amorphous InGaZnO4 of low density (5.53 g/cm³), O atom (bonded to 2 In and 1 Ga; 3.64 Å from the defect) at interstitial H (charge +1; as a hydroxyl; nearest metals In at 2.6 Å, In at 2.6 Å, Zn at 2.8 Å, Ga at 3.0 Å and Ga at 3.0 Å) / HSE06 on r²SCAN geometries (remark: such values missed their lab check; a learned potential made the glass) / ¹⁷O C_Q 7.09 MHz